At the r2SCAN on HSE06 geometries level, La on Hf's site next to interstitial Li in monoclinic HfO2 (P21/c) (charge +1, spin 1/2, about C1 symmetry, nucleus: Li with 4 O at 1.83 to 2.02 Å and 3 Hf at 2.58 to 2.75 Å, part of the defect, 2.8 Å from the atom with the most spin) shows a ⁷Li Fermi contact coupling A_iso of -1.37 MHz, a dipolar HFCC A_dip of ⁷Li (A∥ = A_iso + 2A_dip) of 1.42 MHz, a quadrupole coupling constant χ(⁷Li) of -0.25 MHz and a net unpaired spin inside the atomic Voronoi polyhedron of -0.003 electrons.